We ran HSE06 ΔSCF on r2SCAN+rVV10 geometries on a surface Hf atom (bonded to 7 O, and to O of the adsorbate; 3.3 Å below the adsorbate-free surface's top heavy atom) beside reacted MeSO3H (split into CH3O3S (on Hf) and H (on O)) on amorphous HfO2 with 6.7 OH per nm² (coverage 0.84 per nm²) (remark: its lab check passed, but had no case like this; one small patch, and a learned potential made the glass; other products may be lower; less sure for a transition metal in a compound) and found that its Hf 4f7/2 CLS relative to the substrate component is 0.43 eV.